Computed values

Compound	Space group	Case	Theory	Remark	Ionization potential [eV]
YSeF	P63/mmc	(10-10) surface, 3.5 Å film	vdW-DF-cx	-	5.51
silver gallium disulfide (010)	Pna2$_1$, #33	7.9 Å thick	GAM	-	6.05
As1 Ga5 N2 P2 (100)	Imm2, #44	7.3 Å thick	r²SCAN	-	4.81
HfSe2	R-3m	sheet, 4 layers	HSE12	-	6.26
AgAlO2	P63/mmc	(10-10) surface, 5.0 Å film	AM05	-	5.16
F1 Ir1 S1	P3m1, #156	freestanding sheet, 2 layers thick	r2SCAN+D3(BJ)	doubtful	5.16
Ba1 Ge1 Li2 O4 (100)	I-42m, #121	5.4 Å thick	HSE06	-	6.44
Ga2 In1 P3 (100)	C2/m, #12	11.9 Å thick	r²SCAN	-	4.80
CsPSSe2	Immm	(110) surface, 5.7 Å film	LDA	-	4.96
Mo1 Se4 Ta1	Cm, #8	freestanding sheet, 1 layer thick	GGA-PBEsol	-	5.43
Ba2 Bi1 O6 Sb1 (010)	C2/m, #12	9.0 Å thick	LDA	-	4.99
thallium(I) astatide (001)	Fm-3m, #225	10.5 Å thick	GGA-PBEsol	-	4.98